First-principles data

Q: What does HSE06 give for SrMgAl4 (space group P6/mmm) (-1% uniaxial strain along [11-20])?
A: The density of states within about 0.2 eV of the Fermi level is 0.397 states/eV per atom.